When Ti₂ZrSnO₈ (P422, No. 89) is calculated with r2SCAN meta-GGA, the volume is 10.5 Å³/atom. When ordered GaP₀.₈Sb₀.₂ (R3m, No. 160) is calculated with DFT (PBEsol), the volume is 21.6 Å³/atom.